First-principles data

compound  space group  functional  calculated minimum direct band gap [eV]
tetragonal PbHg2ZnTe4  P-4m2, no. 115  HSE12  1.335